{"compound": "pristine surface of amorphous Al2O3", "system": "C atom (in C3H9Si; bonded to 3 H and Si; one of 3 alike) of reacted SiMe3Cl (split into C3H9Si (on O) and Cl (on Al)), surface coverage 0.90 nm⁻²", "method": "r2SCAN on r2SCAN+rVV10 geometries", "remark": "one small patch, and a learned potential made the glass; other products may be lower", "Q_Bader of C (ground state) [e]": -0.79, "C Bader charge (core-hole state, incl. hole charge) [e]": -1.42, "extra electrons in the adsorbate's Bader volumes with the core hole relative to the ground state (overestimate of charge transfer)": 0.07, "CLS_max − CLS_min for C 1s over like atoms (initial state) [eV]": 0.19}
{"compound": "monoclinic HfO2(-111) hydroxylated to 2.3 bridged and 2.3 terminal OH groups/nm²", "system": "C atom (bonded to 3 H and F) of intact adsorbed CH3F, surface coverage 0.76 nm⁻²", "method": "r2SCAN on r2SCAN+rVV10 geometries", "Q_Bader of C (ground state) [e]": 0.42}
{"compound": "pristine monoclinic ZrO2(-111)", "system": "C atom (bonded to 2 O, and to O and Zr of the surface) of intact adsorbed CO2, surface coverage 0.75 nm⁻²", "method": "r2SCAN on r2SCAN+rVV10 geometries", "remark": "less sure, as electrons probably drifted into a level that the hole pulls down", "C Bader charge (core-hole state, incl. hole charge) [e]": 0.95, "extra electrons in the adsorbate's Bader volumes with the core hole relative to the ground state (overestimate of charge transfer)": 0.89}
{"compound": "low-cristobalite SiO2 (101) facet terminated by single silanols at 4.9/nm²", "system": "C atom (in C2H5OSb; bonded to 2 H, O and C) of the adsorbed product of the step O-Sb(OEt)2* + H → O-Sb(OEt)* + EtOH (earlier: Sb(OEt)3 binds at O-H and loses OEt as EtOH), surface coverage 0.61 nm⁻²", "method": "r2SCAN on r2SCAN+rVV10 geometries", "remark": "the product may have lower forms; less sure, as electrons probably drifted into a level that the hole pulls down", "C Bader charge (core-hole state, incl. hole charge) [e]": -0.52, "extra electrons in the adsorbate's Bader volumes with the core hole relative to the ground state (overestimate of charge transfer)": 0.09}
{"compound": "clean (100)-oriented TiN surface", "system": "C atom (in C6H18N3Sn; bonded to 3 H and N; one of 6 alike) of the adsorbed product of the step Sn(NMe2)4 → Sn(NMe2)3* + NMe2*, surface coverage 0.86 nm⁻²", "method": "r2SCAN on r2SCAN+rVV10 geometries", "remark": "the product may have lower forms; the hole is probably overscreened in this small cell", "C Bader charge (core-hole state, incl. hole charge) [e]": -0.83, "extra electrons in the adsorbate's Bader volumes with the core hole relative to the ground state (overestimate of charge transfer)": 0.53}